Computed values

monoclinic Y4AsO4Cl (P2/m) by DFT-LDA → hole eff. mass (directional harmonic avg.) 0.662 m_0
tetragonal Pd5CaSe (P4/mmm) by MACE-MPA-0 (machine-learned potential) (remark: without LO-TO splitting) → highest optical phonon frequency at Γ 200 cm⁻¹
orthorhombic ZrNbN2 (Imma), [100] axis strained uniaxially by +0.5% by r²SCAN → a 6.399 Å, length of lattice vector b 8.989 Å, unit-cell parameter c 6.340 Å, density 7.728 g/cc, nearest-neighbor distance averaged over all atoms 2.244 Å, smallest first-neighbour distance of niobium 2.239 Å
CsCrGeO4 (Pna21) by PBE+U → ΔHf -2.1 eV per atom